DFT results

Zr2Cu2Zn15 in R-3m was studied in r2SCAN, where its mean atomic volume equals 14.4 Å3/atom. Within r2SCAN, CmCuZnAs2 in P3m1 is found to have a mean atomic volume of 20.0 Å3/atom. intermetallic Y3Cu2In9 in Immm was studied in r2SCAN, where its mean atomic volume equals 23.1 Å3/atom. GeRuSe in Pmn2_1 was studied in r2SCAN, where its mean atomic volume equals 17.3 Å3/atom.